Computed values

r²SCAN0 gives TaCl₃ (C2/m, monoclinic) a spin moment of Ta of 0.00 μB.
rev-vdW-DF2 gives TaV₂ Laves phase (Fd3̄m, cubic) a spin moment of Ta of 0.00 μB and a spin moment of V of 0.00 μB.
DFT (LDA) gives TaMn2 (P63/mmc) a spin moment of Ta of 0.00 μB and a spin moment of Mn of 0.00 μB.
DFT-HSE06 predicts that C14 Laves phase TaFe₂ has a spin moment of Ta of 0.54 μB and a spin moment of Fe of 3.04 μB.